When a free-standing (100) film of 6 cation layers cut from body-centred tetragonal (P42/mnm) GaN (Miller indices referred to a 5.5 × 5.5 × 3.2 Å cell, clean surface) is calculated with r2SCAN+rVV10 (remark: not checked against measurements), the avg. bond length of surface N (CN = 3) is 1.85 Å, the average Bader charge on surface N atoms bonded to 3 cations is -1.56 e, the avg. bond length of surface N (CN = 4) is 1.95 Å and the average Bader charge on surface N atoms bonded to 4 cations is -1.61 e.
When a free-standing (100) film of 6 cation layers cut from body-centred tetragonal (P42/mnm) AlN (Miller indices referred to a 5.3 × 5.3 × 3.1 Å cell, clean surface) is calculated with r2SCAN+rVV10 (remark: not checked against measurements), the avg. bond length of surface N (CN = 3) is 1.79 Å, the average Bader charge on surface N atoms bonded to 3 cations is -2.35 e, the avg. bond length of surface N (CN = 4) is 1.88 Å and the average Bader charge on surface N atoms bonded to 4 cations is -2.42 e.